We ran RPBE//rev-vdW-DF2 on CH₃ adsorbed on a Co/Si-terminated CoSi(100) slab already carrying 1.3 iPr-amd per nm² (1.56 nm² cell, iPr-amd: N,N'-diisopropylacetamidinate) (remark: the same calculation in rev-vdW-DF2 missed its lab check on clean surfaces; the clean surface's cell may differ in width) and found that its change in E_ads with respect to the pristine surface (positive = less strongly bound) is 0.31 eV.
When C₂H₅ on Ru(0001) in the presence of preadsorbed Cp (1.9 × 10¹⁴ cm⁻²) (cell cross-section 1.59 nm^2) is calculated with optB88-vdW//rev-vdW-DF2 (remark: the same calculation in rev-vdW-DF2 missed its lab check on clean surfaces; the clean surface's cell may differ in width), the change in E_ads with respect to the pristine surface (positive = less strongly bound) is 0.22 eV.
When Rh(EtCp)(CO)2 adsorbed on Rh(111) precovered with 7.6 CO per nm² (cell cross-section 1.57 nm^2) is calculated with r²SCAN+rVV10//rev-vdW-DF2 (remark: the same calculation in rev-vdW-DF2 missed its lab check on clean surfaces; it may split as it lands; the slab's lower magnetic state isn't used), the change in E_ads with respect to the pristine surface (positive = less strongly bound) is 0.34 eV.
We ran RPBE//rev-vdW-DF2 on NH₂NH on C₆H₆/Mo(321) at a precoverage of 1.2 C₆H₆/nm² (cell cross-section 1.67 nm^2) (remark: the same calculation in rev-vdW-DF2 missed its lab check on clean surfaces; the clean surface's cell may differ in width) and found that its change in E_ads with respect to the pristine surface (positive = less strongly bound) is 0.09 eV.
When Mo(C₆H₆)₂(ads) on Si-terminated t-MoSi₂(112) (Mo precoverage = 19.4 nm⁻²) (cell cross-section 1.65 nm^2) is calculated with optB88-vdW//rev-vdW-DF2 (remark: the same calculation in rev-vdW-DF2 missed its lab check on clean surfaces; the surface itself rearranges; an adsorbed state may be short-lived; it binds differently on the clean surface), the change in E_ads with respect to the pristine surface (positive = less strongly bound) is -5.19 eV.
When SiH₃CH₃ coadsorbed with a pre-existing Cp adlayer (1.9 per nm²) on Ni/Si-terminated NiSi(111) (cell cross-section 1.54 nm^2) is calculated with rev-vdW-DF2 (remark: this method missed its lab check on clean surfaces; an adsorbed state may be short-lived; the clean surface's cell may differ in width), the change in E_ads with respect to the pristine surface (positive = less strongly bound) is 0.01 eV.
When atomic H adsorbed on Al/Ni-terminated NiAl(110) precovered with 1.2 iPr-amd per nm² (1.64 nm² cell, iPr-amd: N,N'-diisopropylacetamidinate) is calculated with RPBE//rev-vdW-DF2 (remark: the same calculation in rev-vdW-DF2 missed its lab check on clean surfaces; the clean surface's cell may differ in width), the change in E_ads with respect to the pristine surface (positive = less strongly bound) is -0.01 eV.
When adsorbed CO₂ on the aluminum-terminated (100) surface of RuAl already bearing 11.2 CO per square nanometer (cell cross-section 1.07 nm^2) is calculated with optB88-vdW//rev-vdW-DF2 (remark: the same calculation in rev-vdW-DF2 missed its lab check on clean surfaces; an adsorbed state may be short-lived; it binds differently on the clean surface), the change in E_ads with respect to the pristine surface (positive = less strongly bound) is 1.51 eV.